DFT results

low-density non-crystalline InGaZnO4 (mass density 4.75 g/cm³), O atom (bonded to 2 In and 1 Ga; 3.67 Å from the defect) at interstitial H (charge -1; as a hydroxyl; nearest metals In at 2.6 Å, Zn at 2.7 Å, In at 2.7 Å, Ga at 3.0 Å and Ga at 3.1 Å)
functional: r²SCAN
remark: such values missed their lab check; a learned potential made the glass; metals trap two of the electrons, and in HSE06 such forms are almost never as stable as charge +1
quadrupole coupling C_Q of ¹⁷O: 4.78 MHz
field-gradient asymmetry η: 0.44